Calculated properties

hexagonal close-packed elemental rhodium / r²SCAN / formation energy 0.05 eV per atom
B2CLa (Pbam) / r²SCAN / formation energy -0.47 eV per atom
Al3La2Pt5 (Ibam) / r²SCAN / formation energy -1.15 eV per atom
Co3Gd2Ge5 (C2/c) / r²SCAN / formation energy -0.52 eV per atom
Au6GaHf2 (C2/m) / r²SCAN / formation energy -0.43 eV per atom
AcLiMgPt2 (I-4m2) / r²SCAN / formation energy -0.92 eV per atom
InMg2Pd5Si2 (P4/mbm) / r²SCAN / formation energy -0.61 eV per atom
Co2CrMo (Fm-3m) / r²SCAN / formation energy 0.12 eV per atom
TaRh6Be5 (Immm) / r²SCAN / formation energy -0.68 eV per atom
Na3Sc2Se6U (C2/m) / r²SCAN / formation energy -1.75 eV per atom
C11H14CuN4O7 (P-1) / r2SCAN+rVV10 / formation energy -0.49 eV per atom
Fe5P3Zr (Pnma) / r²SCAN / formation energy -0.59 eV per atom
AgSe3SrTm (P2_1/m) / r2SCAN+rVV10 / formation energy -1.76 eV per atom
Al3Ti2V4 (C2/m) / r²SCAN / formation energy -0.24 eV per atom
RhPdSi (F-43m) / r²SCAN / formation energy -0.76 eV per atom
Ba2MnSe5Th (Cmc2_1) / r2SCAN+rVV10 / formation energy -1.97 eV per atom
Ba8Sc (I4/mmm) / r²SCAN / formation energy 0.12 eV per atom
K2RaCl4 (Cmcm) / r2SCAN+rVV10 / formation energy -2.52 eV per atom
K6OBr4 (R-3c) / r2SCAN+rVV10 / formation energy -1.78 eV per atom
O6PtRaTe (P312) / r²SCAN / formation energy -1.53 eV per atom
CPbTh2 (R-3m) / r²SCAN / formation energy -0.50 eV per atom
NbTi6Zn (P4/mmm) / r²SCAN / formation energy -0.02 eV per atom
C14H13Cl2NO3 (P-1) / r2SCAN+rVV10 / formation energy -0.17 eV per atom
GeLa2NiPt6 (C2/m) / r²SCAN / formation energy -0.84 eV per atom